Calculated properties

ωB97X-D3(BJ) run on the transition state of the gas-phase oxidative addition WCp2 + Cl2 → WCp2Cl2, singlet path (remark: spin-contaminated) finished: breaking Cl–Cl bond length = 1.98 Å, Cl-Cl Mayer bond order (breaking bond) = 1.09, W···Cl distance, shorter forming bond = 3.92 Å, TS Mayer bond order, shorter forming W–Cl bond = 0.02, longer incipient W-Cl bond distance = 5.00 Å, Mayer bond order for the longer incipient W-Cl bond = 0.00
ωB97X-D3(BJ) run on the gas-phase oxidative addition RhCl(CO) + Cl2 → RhCl3(CO) finished: Cl···Cl separation in the product (cleaved bond) = 4.47 Å, Mayer bond order of the broken Cl–Cl bond in the product = 0.11, length of the new rhodium–chlorine bond in the reaction product = 2.25 Å, Rh-Cl Mayer BO (bond formed, product) = 0.97, Hirshfeld charge on Rh in the product = 0.51 e